formula & symmetry & method & remark & formation energy [eV per atom] \\
\hline
Co7SnAl4 & P-3m1 & r2SCAN & doubtful & -0.22 \\
Mg2ZrVN4 & P2/m & SevenNet-0 (machine-learned potential) & - & -1.13 \\
LaZnGe & P63/mmc & r2SCAN & - & -0.79 \\
KZn2BO3F2 & R32 & r²SCAN+D3(BJ) & doubtful: it includes the strain energy of another functional's geometry & -2.35 \\
FeRu3 & I4/mmm & SevenNet-l3i5 (machine-learned potential) & not the ground state & 0.16 \\
Y2ScCu9 & R-3m & SevenNet-0 (machine-learned potential) & - & -0.19 \\
ZrCu2Pb & P63/mmc & OFR2 & - & -0.10 \\
C9F5N & P-1 & rVV10 & - & -0.34 \\
Y2NBi & P4/nmm & vdW-DF-C09 & doubtful: it includes the strain energy of another functional's geometry & -1.56 \\
RuPtNi3Al5 & P4mm & SCAN & doubtful: it includes the strain energy of another functional's geometry & -0.90 \\
Hf2Ga3 & P-1 & PBEsol & doubtful: it relaxed to a cell whose proportions differ from the given one's by over 8% & -0.36 \\
LuZrSbO6 & P312 & SevenNet-l3i5 (machine-learned potential) & - & -2.66 \\